DFT results

formula	space group	system	theory	remark	formation energy [eV]
monoclinic Ba5SrO6	No. 12	neutral barium vacancy (site 1 of 3), 24-atom cell, from the pure elements	AM05	doubtful: it includes the strain energy of another functional's geometry	6.39
β-Si3N4	-	neutral silicon vacancy, 28-atom cell, N-rich	DFT (PBEsol)	-	8.96
tetragonal HfN	No. 139	neutral hafnium vacancy, under +0.75% of biaxial strain in the (001) plane, 32-atom cell, N-rich	DFT (PBE)	-	-1.52
tetragonal Th2SbN2	No. 139	neutral antimony vacancy, under -2% of biaxial strain in the (001) plane, 25-atom cell, from the pure elements	SevenNet-0 (machine-learned potential)	-	-0.05